TASK run on O vacancy close to the GaN(1-100)/SiO2 interface, 5.4 Å into the amorphous SiO2 from interface 2, at a site bonded to 2 Si (remark: one site in one model; a metastable level in HSE06; the same calculation in HSE06 missed its lab check) finished: transition level above valence band of GaN (+2/+1) = 0.77 eV